First-principles data

Sc-O bond breaking by OH⁻(aq) in Sc₂O₃ modeled as a ScF₂(H₂O)-OSc(OH)₂(H₂O) cluster, microsolvated by 3 additional H2O, c(etchant) = 1 mol/L, bond hydrolysis
functional: LC-ωPBE-D3(BJ)/SMD//B3LYP-D4
remark: this method missed its lab check; includes the metal's uptake of water; the metal may hold too few waters; forms with a further bridge, which can be much lower, were left out
Gibbs free energy of the TS relative to separated reactants, Sc-O cleavage with H transfer, at 25 °C: -55.6 kJ/mol
relative Gibbs energy of the post-reaction complex (25 °C, separated reactants as zero): -69.1 kJ/mol